First-principles data

V₂Ru₃ (space group I4/mmm), Zr atom occupying a vanadium lattice site (Zr_V), 1/10 substitution by GGA-PBEsol -> substitution energy 0.16 eV
ScInS3, sheet by GGA-PBEsol -> ionization potential 6.41 eV
TiTa₃V₈ (space group P3m1) by r2SCAN meta-GGA -> lattice constant a 5.055 Å, lattice constant c 8.044 Å
RbAgO₂ (space group Cmcm) by GGA-PBEsol -> calculated band gap 1.14 eV
TaNb2Mo2Si10 (space group Fmmm), (001) surface, 11.4 Å film by GGA-PBEsol -> density of states within about 0.2 eV of the Fermi level 0.523 states/eV per atom
Ba2IrCuO6 (space group I4/m) by DFT-LDA (remark: doubtful) -> density of states within about 0.4 eV of the Fermi level 0.827 states/eV per atom, largest spin moment on one atom 0.000 μB
BaSiF₆ (barium fluosilicate) (space group R3̄m), (112̄0) surface plane, 3.6-Å-thick slab by HSE06 hybrid DFT -> calculated band gap 8.40 eV
Ta2Nb2CN (space group P3m1), (11-20) surface, 7.8 Å film by GGA-PBEsol -> calculated band gap 0.00 eV
Mg₅Ag₄Cu (space group P4/mmm), In atom occupying an Ag lattice site (In_Ag) (8-fold site), 1/16 substitution by r2SCAN meta-GGA -> density of states within about 0.4 eV of the Fermi level 0.268 states/eV per atom
InAl₂N₃ (space group Imm2), (100) surface plane, 9.6-Å-thick slab by GGA-PBEsol -> surface energy 1.96 J/m2
CoSn₂ (cobalt distannide) (space group I4/mcm), Ta atom occupying a Sn lattice site (Ta_Sn), 1/16 substitution by DFT-LDA -> density of states within about 0.4 eV of the Fermi level 0.574 states/eV per atom
LiAg3Br4 (space group I-42m) by r2SCAN-L -> calculated widest gap near the Fermi level 2.029 eV, calculated gap between filled and empty levels 2.029 eV
V₂WSi₆ (space group C222), (001) surface plane, 6.4-Å-thick slab by r2SCAN meta-GGA -> surface energy 2.23 J/m2
SrTa₄O₁₁ (space group P6₃22) by r2SCAN meta-GGA -> calculated widest gap near the Fermi level 4.055 eV, calculated gap between filled and empty levels 4.055 eV
Pd₆Pt₂In (space group Immm) by GGA-PBEsol -> formation energy -0.22 eV/atom
HfZrC (space group P3m1), O substituting for C, 1 in 9 by GGA-PBEsol -> density of states within about 0.4 eV of the Fermi level 0.796 states/eV per atom
Al₅NP₄ (space group I4̄), neutral Al vacancy (V_Al) (next to 1 N), 30-atom supercell, referenced to the pure elements by r2SCAN meta-GGA -> formation energy 5.22 eV
YAuO₂ (space group R3̄m), neutral Au vacancy (V_Au), periodic cell with 28 atoms by HSEsol -> calculated widest gap near the Fermi level 3.737 eV, calculated gap between filled and empty levels 0.000 eV, net spin moment of the cell 1 μB, largest spin moment on one atom 0.138 μB
Ge₃P₄ (space group P4̄3m), neutral Ge on the P site (Ge_P), 28-atom cell, Ge-rich growth conditions by DFT-LDA (remark: doubtful: it includes the strain energy of another functional's geometry) -> formation energy 0.64 eV
ordered In₀.₅Al₀.₅As₀.₅Sb₀.₅ (space group Pmn2₁), (110) surface plane, 3.7-Å-thick slab by SCAN -> electron affinity 3.60 eV
TiPt₂Se₃Te₃ (space group P3m1) by rVV10 -> density of states within about 0.4 eV of the Fermi level 0.510 states/eV per atom, spin polarisation near the Fermi level 27.83 %, largest spin moment on one atom 0.384 μB
Mg₂Sn₅ (space group P4/mbm) by HSE06 hybrid DFT (remark: doubtful) -> density of states within about 0.4 eV of the Fermi level 0.406 states/eV per atom
AgAl (space group P21/m), (001) surface, 6.6 Å film by HSEsol -> calculated band gap 0.00 eV
Sc₃In₂Se₆, film, in (010) orientation,, approximately 12 Å thick, indexed in the ordered unit cell, with Ga on the outermost In sites by r2SCAN meta-GGA -> density of states within about 0.2 eV of the Fermi level 0.234 states/eV per atom